DFT results

r²SCAN with HSE06 band edges gives a Pr_{Sr} center in Sr2In2O5 [C2/m] (at the defect's most favorable μ limit) an E_form at the VBM (q = +1) of -2.32 eV and an E_form at the VBM (q = 0) of 0.69 eV.
r²SCAN with HSE06 band edges gives interstitial Se in Ta2Pd3Se8 [Pbam] (in the growth that favours it most) an E_form at the VBM (q = +2) of 1.00 eV, an E_form at the VBM (q = +1) of 1.04 eV, an E_form at the VBM (q = 0) of 1.15 eV and an E_form at the VBM (q = -1) of 2.81 eV.